compound	space group	system	measured	functional	remark	net magnetic moment μ [μB/atom]
VSn2PtS8	-	ultrathin sheet	-	GGA-PBE	-	0.08
CdCl2-type nickel chloride	R-3m	ε_biax = -4.5% in the (0001) plane, all other strains zero	-	LDA+U	-	0.67
nickel aluminate spinel	-	under uniaxial strain of +1.5% in the [110] direction	-	GGA-PBEsol	-	0.29
manganese sulfide	P63/mmc	under uniaxial strain of -3.6% in the [0001] direction	-	HSEsol	-	0.00
ordered Na0.5Li0.5FeF3	Amm2	antiferromagnetic order between adjacent (100) planes	-	GGA-PBEsol	-	0.00
VPtS4	P2/m	-	-	RPBE	-	0.18
MgNi2In	Fm-3m	constrained to the MgAg2In lattice	-	GGA-PBE	-	0.00
hexagonal BaVSe3	P63/mmc	+3% biaxial strain in the (0001) plane	-	GGA-PBE	-	0.17
Fe4Ni	R-3m	at a pressure of 4.5 GPa	Fe0.8Ni0.2 (alloy) at ambient pressure: saturation moment per atom 2.22 μB	GGA-PBE	doubtful	1.30
RuMnO4	C2/m	-	-	PBE+U	-	0.50
Ba5V2Cr3O14	P3m1	-	-	PBE+U	-	0.25
Co3Sn2O8	P21/c	-	-	r2SCAN meta-GGA	-	0.69
Mo4GaSe8	F-43m	biaxially strained by -1.6% in the (001) plane	-	GGA-PBEsol	doubtful: the smearing may have much effect on the result	0.06
B2 CoFe	Pm-3m	-	saturation moment per atom 2.42 μB (ordered alloy)	LAK	-	2.39
La2NiSiO6	P4/mmm	at a pressure of 9 GPa	-	GGA-PBEsol	not the ground state	0.05
Zr2FeSe2S2	Cm	biaxially strained by +1% in the (001) plane	-	GGA-PBE	-	0.29